Simulation summary

Task: estimate the r2SCAN result for a substitutional silicon impurity at the aluminum site (site 4 of 4) in Al₃P₂As [P4̄m2] (1 out of 24).
Answer: a 3.917 angstrom, unit cell dimension c 16.57 angstrom, mean distance between the dopant and its 4 nearest neighbours 2.388 angstrom and relative change in mean atomic volume -0.545 %

Q: What does BEEF-vdW give for a Ta₂WMo₃N₄(110) slab [P4mm] (8.5 Å thick) (remark: doubtful: it includes the strain energy of another functional's geometry)?
A: The surface formation energy is 2.08 J/m^2.

Q: What does PBEsol give for a Ru₅Ni₃(112̄0) slab [P3m1] (6.6 Å thick)?
A: The mean NN distance is 2.444 angstrom, the slab thickness between the outermost nuclei is 5.250 angstrom and the shortest interatomic distance is 2.340 angstrom.

Q: What does r2SCAN+D3(BJ)-ATM give for a HfRhAs(101̄0) slab [P6̄2m] (5.7 Å thick)?
A: The WF is 3.82 eV.